Calculated properties

Crystal	Space group	System	Functional	Remark	Result	lab value
In₃S₂ (indium sulfide)	C2/m, #12	-	LDA	-	volume 23.1 Å³/atom	-
BaAuSi	P-6m2	-	r²SCAN	-	density of states within about 0.2 eV of the Fermi level 0.723 states/eV per atom; mean Fermi velocity 4.213 10⁵ m/s; Drude plasma energy (mean over directions) 4.453 eV; Drude plasma energy (in the basal plane) 5.364 eV; Drude plasma energy (along c) 1.389 eV; resistivity times mean free path, ρλ (mean over directions) 17.04 10⁻¹⁶ Ω m²	-
BeZn₃S₃Se	R3m, #160	-	PBEsol	-	computed band gap 2.35 eV	-
ordered Sn₀.₈₇₅Ge₀.₁₂₅	Cm, #8	pressurized to 2 GPa	r²SCAN	-	longest distance from Ge to its first shell of neighbours 2.688 Å; change in volume -3.961 %	-
intermetallic TiWCu	P4/nmm, #129	biaxial ε_∥ = +1.2%, (110) plane	r²SCAN	-	resistivity at 300 K 14.8 μΩ cm	-
MgHgSn₂As₃P	P1, #1	-	vdW-DF2	without LO-TO splitting	highest zone-center phonon 309 cm-1	-
Ca₂HgZn₃O₆ (calcium mercury zinc oxide)	P3m1, #156	-	HSE06	-	electron effective mass 0.31 m_e	-
InAl3P3As	Amm2	at 0.5 GPa	r²SCAN	-	lowest optical phonon at the zone centre (negative if imaginary) 61.90 cm⁻¹; mean lattice thermal conductivity at 300 K 31.88 W/(m K); mean lattice thermal conductivity at 300 K with a single isotope of each element 31.93 W/(m K)	-
Co₄Ni₄AsP₃	I4mm, #107	pressurized to 5 GPa	PBEsol	-	volume 10.9 Å³/atom	-
LaPd4Zn	Cmmm	-3% biaxial strain in the (100) plane	PBEsol	without LO-TO splitting	highest zone-center phonon 277 cm-1	-
ordered GaP₀.₆As₀.₄	I-4m2, #119	lattice fixed to that of In₅P₃As₂	PBE0	-	computed smallest direct gap 0.490 eV	GaP0.6As0.4 (alloy, F-43m): smallest direct gap 2.16 eV (polycrystal, 1e+17 carriers per cm³, 300 K, electroreflectance)
Ru2GaAl	P4/mmm	on the lattice of Co2GaAl	PBEsol	-	resistivity at 300 K 4.9 μΩ cm	-
InAl₃SbAs₃	P3m1, #156	-	PBEsol	-	volume 25.6 Å³/atom	-
intermetallic Ca₃Hg₂Ga	P4/mmm, #123	-	HSE06	-	computed band gap 0.00 eV	-
BaCoPtP₂ (barium cobalt platinum phosphide)	I-4m2, #119	-	PBEsol	-	bulk modulus 87 GPa	-
GaB₃N₂P₂	Imm2, #44	-	GFN1-xTB (tight binding)	doubtful	hole mass (harmonic mean over directions) 0.833 m_e	-